{"formula": "Cu1 Ge2 La1 Mg1", "sg": "I-4m2", "xc": "r2SCAN meta-GGA", "real part of the dielectric function at 633 nm": 9.1, "ε_2 at 633 nm": 19}
{"formula": "PdIn6Sb2", "sg": "P-62m", "xc": "r2SCAN+rVV10", "real part of the dielectric function at 633 nm": -26, "ε_2 at 633 nm": 30}
{"formula": "C4 O3 Y8", "sg": "C2/m", "xc": "r2SCAN meta-GGA", "real part of the dielectric function at 633 nm": 3.3, "ε_2 at 633 nm": 8.6}
{"formula": "Ag1 Au1 Sn1", "sg": "R-3m", "xc": "r2SCAN meta-GGA", "real part of the dielectric function at 633 nm": -8.9, "ε_2 at 633 nm": 15}